First-principles data

| formula | space group | theory | volume [Å³ per atom] |
|---|---|---|---|
| Ir2Si3 | P63/mmc | PBEsol | 15.1 |